Calculated properties

amorphous form of InGaZnO4, H atom (neighbours Zn at 1.61 Å (which has 4 O), Zn at 1.77 Å (4 O); nearest O at 2.41 and 2.44 Å) at interstitial H (charge -1; as H on metal; nearest metals Zn at 1.6 Å, Zn at 1.8 Å, In at 2.7 Å, In at 2.7 Å and Zn at 3.2 Å)
functional: r²SCAN
remark: such values missed their lab check, which had only other elements; a learned potential made the glass; usually not the lowest form at this charge; includes a lasting rearrangement of the glass
²H quadrupole coupling C_Q (eQV_zz/h): 0.063 MHz
quadrupolar asymmetry parameter ηQ: 0.31

amorphous In-Ga-Zn-O (In:Ga:Zn = 10:1:1), H atom (neighbours In at 1.84 Å (which has 4 O), In at 1.90 Å (5 O); nearest O at 2.52 and 2.56 Å) at interstitial H (charge -1; as H on metal; nearest metals In at 1.8 Å, In at 1.9 Å, Ga at 3.1 Å, Ga at 3.3 Å and In at 3.3 Å)
functional: r²SCAN
remark: such values missed their lab check, which had only other elements; a learned potential made the glass; usually not the lowest form at this charge; includes a lasting rearrangement of the glass
²H quadrupole coupling C_Q (eQV_zz/h): 0.075 MHz
quadrupolar asymmetry parameter ηQ: 0.09

amorphous In-Ga-Zn-O (In:Ga:Zn = 1:1:2), H atom (of a hydroxyl; nearest O at 0.981 and 1.90 Å; its O has Ga at 1.95 Å (which has 4 O), Zn at 2.01 Å (4 O), In at 2.35 Å (5 O)) at interstitial H (charge +1; as a hydroxyl; nearest metals Ga at 2.5 Å, Zn at 2.6 Å, Zn at 2.6 Å, Ga at 2.7 Å and In at 2.7 Å)
functional: HSE06 on r2SCAN geometries
remark: such values missed their lab check, which had only other elements; a learned potential made the glass
²H quadrupole coupling C_Q (eQV_zz/h): 0.244 MHz
quadrupolar asymmetry parameter ηQ: 0.04

amorphous ternary oxide containing indium and gallium in a mole ratio of 3 to 1, H atom (neighbours Ga at 1.55 Å (which has 3 O); nearest O at 2.52 and 2.55 Å) at an O vacancy holding one H (charge -1; as H on metal; the missing O was bonded to 1 In and 2 Ga; nearest metals Ga at 1.7 Å, Ga at 1.9 Å, In at 2.0 Å, In at 3.2 Å and Ga at 3.2 Å)
functional: r²SCAN
remark: such values missed their lab check, which had only other elements; a learned potential made the glass; it may ionize in a larger cell; metals trap two of the electrons, and in HSE06 such forms are almost never as stable as charge +1
²H quadrupole coupling C_Q (eQV_zz/h): 0.076 MHz
quadrupolar asymmetry parameter ηQ: 0.06

amorphous ternary oxide containing gallium and zinc in a mole ratio of 1 to 2, H atom (neighbours Zn at 1.69 Å (which has 3 O), Zn at 1.72 Å (4 O); nearest O at 2.54 and 2.59 Å) at interstitial H (charge -1; as H on metal; nearest metals Zn at 1.7 Å, Zn at 1.7 Å, Zn at 2.6 Å, Ga at 2.6 Å and Zn at 3.4 Å)
functional: LAK on r2SCAN geometries
remark: such values missed their lab check, which had only other elements; a learned potential made the glass; usually not the lowest form at this charge
²H quadrupole coupling C_Q (eQV_zz/h): -0.042 MHz
quadrupolar asymmetry parameter ηQ: 0.63

amorphous ternary oxide containing indium and zinc in a mole ratio of 1 to 1, H atom (of a hydroxyl; nearest O at 1.010 and 1.59 Å; its O has Zn at 1.99 Å (which has 4 O), In at 2.19 Å (4 O), In at 2.35 Å (6 O)) at an O vacancy holding two H (charge +2; as one H on metal and a hydroxyl; the missing O was bonded to 2 In and 1 Zn; nearest metals Zn at 1.9 Å, In at 2.0 Å, In at 2.3 Å, In at 3.2 Å and In at 3.4 Å)
functional: r²SCAN
remark: such values missed their lab check, which had only other elements; a learned potential made the glass
²H quadrupole coupling C_Q (eQV_zz/h): 0.166 MHz
quadrupolar asymmetry parameter ηQ: 0.05

amorphous In-Ga-Zn-O (In:Ga:Zn = 4:1:1), H atom (of a hydroxyl; nearest O at 0.990 and 1.75 Å; its O has In at 2.11 Å (which has 5 O), In at 2.15 Å (5 O)) at interstitial H (charge +1; as a hydroxyl; nearest metals In at 2.6 Å, In at 2.6 Å, In at 2.7 Å, In at 3.2 Å and In at 3.5 Å)
functional: LAK on r2SCAN geometries
remark: such values missed their lab check, which had only other elements; a learned potential made the glass; the structure isn't a minimum in HSE06
²H quadrupole coupling C_Q (eQV_zz/h): 0.215 MHz
quadrupolar asymmetry parameter ηQ: 0.04

amorphous ternary oxide containing indium and gallium in a mole ratio of 1 to 1, H atom (neighbours In at 1.87 Å (which has 4 O), In at 1.96 Å (4 O); nearest O at 2.57 and 2.68 Å) at an O vacancy holding one H (charge +1; as H on metal; the missing O was bonded to 3 In; nearest metals In at 2.0 Å, In at 2.1 Å, In at 2.5 Å, Ga at 3.2 Å and In at 3.5 Å)
functional: LAK on r2SCAN geometries
remark: such values missed their lab check, which had only other elements; a learned potential made the glass
²H quadrupole coupling C_Q (eQV_zz/h): 0.057 MHz
quadrupolar asymmetry parameter ηQ: 0.23

amorphous In-Ga-Zn-O (In:Ga:Zn = 4:2:3), H atom (neighbours In at 1.93 Å (which has 5 O), In at 2.16 Å (4 O); nearest O at 2.61 and 2.76 Å) at an O vacancy holding two H (charge +2; as one H on metal and a hydroxyl; the missing O was bonded to 4 In; nearest metals In at 2.1 Å, In at 2.3 Å, In at 2.6 Å, In at 2.6 Å and In at 3.3 Å)
functional: LAK on r2SCAN geometries
remark: such values missed their lab check, which had only other elements; a learned potential made the glass
²H quadrupole coupling C_Q (eQV_zz/h): 0.028 MHz
quadrupolar asymmetry parameter ηQ: 0.43

amorphous ternary oxide containing indium and gallium in a mole ratio of 1 to 2, H atom (of a hydroxyl; nearest O at 0.979 and 1.76 Å; its O has In at 2.10 Å (which has 5 O), In at 2.15 Å (6 O)) at interstitial H (charge -1; as a hydroxyl; nearest metals Ga at 2.5 Å, In at 2.6 Å, Ga at 2.7 Å, In at 2.7 Å and In at 3.5 Å)
functional: LAK on r2SCAN geometries
remark: such values missed their lab check, which had only other elements; a learned potential made the glass; metals trap two of the electrons, and in HSE06 such forms are almost never as stable as charge +1; includes a lasting rearrangement of the glass
²H quadrupole coupling C_Q (eQV_zz/h): 0.241 MHz
quadrupolar asymmetry parameter ηQ: 0.11

amorphous In-Ga-Zn oxide (In:Ga:Zn = 3:1:1), H atom (of a hydroxyl; nearest O at 0.981 and 1.73 Å; its O has In at 2.23 Å (which has 6 O), In at 2.31 Å (6 O), In at 2.32 Å (7 O)) at interstitial H (charge -1; as a hydroxyl; nearest metals In at 2.5 Å, In at 2.6 Å, In at 2.7 Å, Zn at 2.8 Å and In at 2.8 Å)
functional: r²SCAN
remark: such values missed their lab check, which had only other elements; a learned potential made the glass; metals trap two of the electrons, and in HSE06 such forms are almost never as stable as charge +1; includes a lasting rearrangement of the glass
²H quadrupole coupling C_Q (eQV_zz/h): 0.240 MHz
quadrupolar asymmetry parameter ηQ: 0.01

amorphous In-Ga-Zn-O (In:Ga:Zn = 1:2:1), H atom (neighbours Zn at 1.82 Å (which has 4 O), In at 1.90 Å (5 O); nearest O at 2.48 and 2.49 Å) at interstitial H (charge -1; as H on metal; nearest metals Zn at 1.8 Å, In at 1.9 Å, Zn at 2.8 Å, Ga at 3.0 Å and Zn at 3.2 Å)
functional: r²SCAN
remark: such values missed their lab check, which had only other elements; a learned potential made the glass; usually not the lowest form at this charge; includes a lasting rearrangement of the glass
²H quadrupole coupling C_Q (eQV_zz/h): 0.031 MHz
quadrupolar asymmetry parameter ηQ: 0.82

amorphous In-Ga-Zn-O (In:Ga:Zn = 1:3:2), H atom (neighbours Ga at 1.55 Å (which has 3 O); nearest O at 2.48 and 2.64 Å) at an O vacancy holding one H (charge -1; as H on metal; the missing O was bonded to 3 Ga; nearest metals Ga at 1.4 Å, In at 2.1 Å, Zn at 2.4 Å, Ga at 3.3 Å and Ga at 3.4 Å)
functional: r²SCAN
remark: such values missed their lab check, which had only other elements; a learned potential made the glass; metals trap two of the electrons, and in HSE06 such forms are almost never as stable as charge +1
²H quadrupole coupling C_Q (eQV_zz/h): 0.074 MHz
quadrupolar asymmetry parameter ηQ: 0.08

amorphous ternary oxide containing indium and zinc in a mole ratio of 2 to 1, H atom (neighbours In at 1.91 Å (which has 5 O), In at 2.09 Å (5 O); nearest O at 2.55 and 2.90 Å) at interstitial H (charge -1; as H on metal; nearest metals In at 1.9 Å, In at 2.1 Å, In at 3.6 Å, In at 3.7 Å and In at 3.8 Å)
functional: r²SCAN
remark: such values missed their lab check, which had only other elements; a learned potential made the glass; usually not the lowest form at this charge
²H quadrupole coupling C_Q (eQV_zz/h): 0.033 MHz
quadrupolar asymmetry parameter ηQ: 0.62

amorphous ternary oxide containing indium and gallium in a mole ratio of 1 to 5, H atom (neighbours Ga at 1.58 Å (which has 4 O), Ga at 1.99 Å (4 O); nearest O at 2.18 and 2.37 Å; H at 2.09 Å) at an O vacancy holding two H (charge 0; as two H on metals; the missing O was bonded to 3 Ga; nearest metals Ga at 2.0 Å, Ga at 2.0 Å, Ga at 2.5 Å, Ga at 3.2 Å and Ga at 3.6 Å)
functional: LAK on r2SCAN geometries
remark: such values missed their lab check, which had only other elements; a learned potential made the glass
²H quadrupole coupling C_Q (eQV_zz/h): 0.095 MHz
quadrupolar asymmetry parameter ηQ: 0.01

amorphous In-Ga-Zn-O (In:Ga:Zn = 2:2:1), H atom (neighbours Ga at 1.58 Å (which has 4 O); nearest O at 2.68 and 2.75 Å) at interstitial H (charge -1; as H on metal; nearest metals Ga at 1.6 Å, In at 2.7 Å, Zn at 2.8 Å, In at 3.1 Å and Ga at 3.5 Å)
functional: HSE06 on r2SCAN geometries
remark: such values missed their lab check, which had only other elements; a learned potential made the glass; usually not the lowest form at this charge; includes a lasting rearrangement of the glass
²H quadrupole coupling C_Q (eQV_zz/h): 0.067 MHz
quadrupolar asymmetry parameter ηQ: 0.04